Simulation summary

Q: What does HSE06 ΔSCF on r2SCAN+rVV10 geometries give for a C atom (in C5HF6O2; bonded to O and 2 C; one of 2 alike) of reacted hexafluoroacetylacetone (enol) (split into C5HF6O2 (on Zr) and H (on O)) on clean monoclinic ZrO2(-111) slab (coverage 0.75 per nm²) (remark: its lab check passed, but had no case like this; other products may be lower; less sure, as electrons probably drifted into a level that the hole pulls down)?
A: The C 1s core-level binding energy (CLBE, from the surface's pre-adsorption vacuum level, aligned to one measured peak) is 293.27 eV.

Task: estimate the DFT-r2SCAN result for an O atom (bonded to 3 Ga; 2.41 Å from the defect) at interstitial H (charge -1; as H on metal; nearest metals Ga at 1.6 Å, Ga at 1.9 Å, Ga at 2.8 Å, Ga at 2.9 Å and Ga at 2.9 Å) in amorphous Ga2O3 (remark: such values missed their lab check; a learned potential made the glass; usually not the lowest form at this charge).
Answer: ¹⁷O quadrupole coupling C_Q (eQV_zz/h) 5.84 MHz and asymmetry parameter η of the electric field gradient tensor 0.50

Q: What does PBEsol + Landauer transport give for manganese on the Si sublattice at the Σ11 (113)[1-10] symmetric tilt grain boundary in fluorite CoSi2 (1.07 solute atoms per nm²) (remark: the same calculation in r2SCAN missed its lab check on pure metals' clean boundaries; what a magnetic solute adds depends strongly on the functional; may not be converged)?
A: The spin-resolved specific resistance (spin up) is 2.81 fΩ m² and the spin-down areal resistance is 3.50 fΩ m².

Q: What does DFT (LDA) give for hafnium-alloyed rutile TiO2 containing 1 Hf in place of Ti per 8 formula units ((101) film clamped to the lattice of MoO2, space group P1, the ideal rutile cell's axes) (remark: not checked against measurements; for one orientation of the dopants; the cell is polar, so this may be a frozen ferroelectric's response; undoped rutile TiO2 comes out much too soft; includes local shifts around the defects)?
A: The ionic contribution to the polarization based on formal charges is 4.6 μC/cm².

Q: What does r2SCAN+rVV10 give for a Re_Ge center in alpha-GeTe?
A: The Bader charge of the Re atom in charge state +2 is 0.53 e, the Bader charge of the Re atom in charge state +1 is 0.43 e, the Bader charge of the Re atom in charge state 0 is 0.30 e and the Bader charge of the Re atom in charge state -1 is 0.17 e.

Task: estimate the optB88-vdW//PBE0-D3(BJ) result for the gas-phase reaction ZrCp2Cl2 → ZrCpCl2 + Cp (remark: not checked against measurements).
Answer: ΔrH(298 K) 356.6 kJ mol⁻¹

Task: estimate the scalar-relativistic r2SCAN result for an isolated pair of neutral He and Te atoms (lowest electronic state found, positive if the Te end is positive).
Answer: dipole at 1.4 Å internuclear separation -1.07 D, dipole at 1.5 Å internuclear separation -1.00 D, dipole at 1.6 Å internuclear separation -0.92 D, dipole at 1.8 Å internuclear separation -0.74 D, dipole at 2 Å internuclear separation -1.02 D and dipole at 2.2 Å internuclear separation -0.72 D

Q: What does B2GP-PLYP-D3(BJ)//ωB97X-D3(BJ) give for the gas-phase dissociation Rh(iPr-amd)(CO)2 → Rh(CO)2 + iPr-amd (iPr-amd: N,N'-diisopropylacetamidinato) (remark: not checked against measurements)?
A: The 0 K bond dissociation energy is 4.32 eV.